Computed values

crystal  theory  minimum atom–atom distance between film and substrate [Å]  interfacial dipole [eV]
zirconium(0001) (P6₃/mmc)/lead titanate (100) (P4mm) interface  r²SCAN+rVV10  2.11  0.94